At the r2SCAN, of the electrons alone, at long wavelengths level, NaTlCl4 (P4/nbm, tetragonal) shows an index of refraction of 1.710 and an optical birefringence of 0.026.
According to r2SCAN, of the electrons alone, at long wavelengths, InVO4 (indium vanadate) (I41/a, tetragonal) has an index of refraction of 2.306 and an optical birefringence of 0.144.
According to r2SCAN, of the electrons alone, at long wavelengths, CsCaTaO4 (I-4, tetragonal) has an index of refraction of 1.548 and an optical birefringence of 0.001.
At the r2SCAN, of the electrons alone, at long wavelengths level, LiMgH3 (R3c, rhombohedral) shows an index of refraction of 1.900 and an optical birefringence of 0.011.
According to r2SCAN, of the electrons alone, at long wavelengths, Cs2ZrF6 (P-3m1) has an index of refraction of 1.501 and an optical birefringence of 0.025.
According to r2SCAN, of the electrons alone, at long wavelengths, NaN5 (sodium pentazolate) (Amm2, orthorhombic) has an index of refraction of 1.463 and an optical birefringence of 0.155.
According to r2SCAN, of the electrons alone, at long wavelengths, Na2SO4·H2O (P21, monoclinic) has an index of refraction of 1.402 and an optical birefringence of 0.026.
According to PBEsol, of the electrons alone, CaPb2F6 (Immm) has an index of refraction of 1.754 and an optical birefringence of 0.013.
At the r2SCAN, of the electrons alone, at long wavelengths level, BaO (barium oxide) (R3m, rhombohedral) shows an index of refraction of 1.987 and an optical birefringence of 0.016. In experiments on BaO (rock-salt, Fm-3m), the refractive index is 1.98 (at 589 nm).
At the r2SCAN, of the electrons alone, at long wavelengths level, berlinite (aluminium phosphate) (P3121, trigonal) shows an index of refraction of 1.524 and an optical birefringence of 0.009. In the lab, AlPO4 (P3121) shows a refractive index of 1.524 (berlinite, mean of ordinary and extraordinary indices, wavelength not clearly stated).
According to r2SCAN, of the electrons alone, at long wavelengths, BiMg2O2(PO4) (Pnma, orthorhombic) has an index of refraction of 1.821 and an optical birefringence of 0.132.
At the r2SCAN, of the electrons alone, at long wavelengths level, orthorhombic praseodymium gallate shows an index of refraction of 2.126 and an optical birefringence of 0.041.
According to r2SCAN, of the electrons alone, at long wavelengths, Rb3(CO3)F (R-3c) has an index of refraction of 1.508 and an optical birefringence of 0.080.
According to r2SCAN, of the electrons alone, at long wavelengths, Bi2(CN2)3 (R-3c) has an index of refraction of 2.274 and an optical birefringence of 0.819.
At the r2SCAN, of the electrons alone, at long wavelengths level, pyrochlore scandium pyrogermanate shows an index of refraction of 2.097 and an optical birefringence of 0.000. Experiment gives Sc2Ge2O7 (C2/m) a refractive index of 1.847.
According to r2SCAN, of the electrons alone, at long wavelengths, cubic double perovskite lead magnesium tungstate has an index of refraction of 2.440 and an optical birefringence of 0.000.
According to r2SCAN, of the electrons alone, C3N4 (carbon nitride) (I-42m, tetragonal) has an index of refraction of 2.253 and an optical birefringence of 0.011.
At the r2SCAN, of the electrons alone, at long wavelengths level, CaCN2 (calcium cyanamide) (P63/mmc, hexagonal) shows an index of refraction of 1.787 and an optical birefringence of 0.468.
According to r2SCAN, of the electrons alone, at long wavelengths, K2Sn2O3 (R32, rhombohedral) has an index of refraction of 2.148 and an optical birefringence of 0.202.
According to r2SCAN, of the electrons alone, at long wavelengths, NaCaAs (P4/nmm, tetragonal) has an index of refraction of 2.745 and an optical birefringence of 0.050.
At the r2SCAN, of the electrons alone, at long wavelengths level, Li2O2 (lithium peroxide) (Pmmn, orthorhombic) shows an index of refraction of 1.656 and an optical birefringence of 0.312.
At the r2SCAN, of the electrons alone, at long wavelengths level, Cs2GeO3 (Cmcm) shows an index of refraction of 1.701 and an optical birefringence of 0.045.
At the r2SCAN, of the electrons alone, at long wavelengths level, Sr7W4O19 (C2) shows an index of refraction of 2.058 and an optical birefringence of 0.077.
According to r2SCAN, of the electrons alone, at long wavelengths, GaPO4 (I-4) has an index of refraction of 1.537 and an optical birefringence of 0.011. Measurements on GaPO4 (cristobalite type) find a refractive index of 1.56 (at 589 nm).